Simulation summary

* cubic trimolybdenum silicide [Pm-3n, cubic], Cr diffusion via vacancies, on the Mo sublattice, in a pair with one Mo vacancy: PBEsol on r2SCAN geometries magnetic moment of the chromium atom in the minimum-energy configuration 0 μ_B
* CoSi [P213], (100) surface, B20 structure, 17.5 Å slab, relaxed in the 1×1 cell, cut between atomic planes 1.28 Å apart, with Co and Si outermost on both sides: DFT (r2SCAN) (remark: r2SCAN probably overstates the clean faces' magnetism) vacuum work function 4.51 eV; vs experiment: CoSi (P213): work function 4.87 eV (polycrystal)
* bare Cu2O (111) substrate, Si atom (in H2ISi; bonded to 2 H and I, and to O of the surface) of reacted SiH2I2 (split into H2ISi (on Cu and O) and I (on Cu)), surface coverage 0.81 nm⁻²: HSE06 ΔSCF on r2SCAN+rVV10 geometries (remark: not checked against measurements; another termination may be more stable; the surface is metastable, as it has a lower form; includes a rearrangement of the slab; other products may be lower; less sure, as electrons probably drifted into a level that the hole pulls down) Si 2p3/2 binding energy minus that of Si coordinated by 2 H and 2 I in gas-phase SiH2I2 -0.86 eV
* interstitial F near the interface of HfO2/SiO2 on Si(001) (model 2), 0.2 Å into the amorphous SiO2 from interface 3, the second interface of SiO2 with HfO2, bonded to 1 Hf at charge -1: hybrid DFT (HSE06) (remark: one site in one model; shallow levels aren't counted) stable charge state throughout the Si band gap -1 e
* OH⁻-mediated Ge–Si bond scission in the SiGe model cluster GeH2(SiH3)-SiH3 in water, extra explicit H2O: 2, etchant: 1 mol/L, pathway: direct, no adduct: LC-ωPBE-D3(BJ)/SMD//B3LYP-D4 (remark: this method missed its lab check; the change with temperature is unreliable; ωB97M-V's barriers for Ge and SiGe are far above those from measured etch rates) log₁₀(k_TST/s⁻¹) per bond (80 °C, [etchant] = 1 M) -5.2
* aqueous etch step in which H2O, aided by the H2PO4⁻ ion, breaks the Si-O bond of the SiO2 model cluster Si(OSiH3)3-OH, 3 added explicit waters, c(etchant) = 1 mol/L, along the associative path: ωB97M-V/SMD//B3LYP-D4 (remark: this method missed its lab check) Gibbs free energy of activation ΔG‡ at 25 °C for the greatest climb from the reactants or any previously reached minimum 56.1 kJ mol⁻¹, log₁₀(k_TST/s⁻¹) per bond (25 °C, [etchant] = 1 M) 3.0, log_10 of the per-bond second-order Eyring rate constant (M⁻¹ s⁻¹) at 25 °C in the dilute limit 3.0
* the reaction Hf(CH3O)(MeCp)2* → Hf(MeCp)2* + CH3O* on Si-terminated HfSi(210) (axes b < c < a): rev-vdW-DF2 (remark: this method missed its lab check) activation barrier relative to the adsorbed reactant 1.27 eV
* single interstitial B atom in a-Ru80P20, relaxed from the largest voids, site-averaged: PBEsol on r2SCAN geometries (remark: not checked against measurements; a learned potential made the glass) insertion energy relative to bulk B -0.61 eV
* hexagonal niobium diboride [P6/mmm, hexagonal], Cl at an interstitial site, lowest-energy site, Cl referenced to gas-phase Cl2: PBEsol on rescaled r2SCAN geometries (remark: not checked against measurements; the real crystal is probably full of vacancies, unlike this ideal one; the small cell strains the interstitial, raising its energy) solution energy without ZPE correction 11.04 eV, solution energy including r2SCAN zero-point energy 11.11 eV
* α-gallium nitride, Mn–B complex (Mn_Ga–B_Ga), charge -1, spin 5/2, about C1 symmetry, nucleus: Mn with 4 N at 2.07 to 2.12 Å, part of the defect and with the most spin: DD-PBE0 on HSE06 geometries spin density integrated over the atom's Voronoi cell 4.535 electrons
* amorphous In-Ga-Zn oxide (In:Ga:Zn = 1:4:1), O atom (neighbours Ga at 1.82 Å (which has 4 O), Ga at 1.87 Å (5 O), Zn at 1.94 Å (4 O)), defect-free, quenched sample 6: LAK ΔSCF on r2SCAN geometries (remark: not checked against measurements; a learned potential made the glass) O 1s BE shift vs. mean O BE of the defect-free film -0.28 eV
* CH2CH2I on Mo(110) with 1.8 preadsorbed CH2CHCHCH2 per nm², surface cell area 1.12 nm²: rev-vdW-DF2 (remark: an adsorbed state may be short-lived; the layer has a lower arrangement that the search missed) net charge of the adsorbed species by Bader analysis -0.62 e, ΔWF on adsorption -0.32 eV, highest harmonic vibrational frequency of the adsorbate 3048 cm^-1
* tetragonal Nb4N3 [I4/mmm, tetragonal], La diffusion via vacancies, on the Nb sublattice, in a pair with one Nb vacancy: RPBE on r2SCAN geometries (remark: the same calculation in r2SCAN missed its lab check) Q at fixed vacancy concentration 3.00 eV
* reaction CH2CHO* + O* → CH2CO* + OH* on the Pt(111) surface: harmonic transition-state theory on optB88-vdW//rev-vdW-DF2 (remark: the same calculation in rev-vdW-DF2 missed its lab check on barriers) base-10 logarithm of the per-site forward rate constant in s⁻¹ at 200 °C and unit coverages 2.3, base-10 logarithm of the per-site forward rate constant in s⁻¹ at 300 °C and unit coverages 4.3, base-10 logarithm of the per-site forward rate constant in s⁻¹ at 400 °C and unit coverages 5.7, common logarithm of the rate constant of the back reaction in s⁻¹ per site, at 300 °C and unit coverages -1.2
* elementary step Ti(N(CH3)2)3(ads) → Ti(N(CH3)2)2(ads) + N(CH3)2(ads) on the Si/Ti termination of Ti5Si3(0001): r2SCAN+rVV10//rev-vdW-DF2 (remark: the same calculation in rev-vdW-DF2 missed its lab check; run without spin, with rev-vdW-DF2's change with spin added; the program warned about an electronic state) activation barrier relative to the adsorbed reactant 0.45 eV
* Si(111) with a monolayer of Cl (one on each outermost Si atom), etch step (*Si)3SiCl + NH3(g) → (*Si)3Si(NH2) + HCl(g) (NH3 replacing Cl), 1.15 nm² surface cell: r2SCAN+rVV10 equilibrium length of the product's new Si-N bond 1.71 Å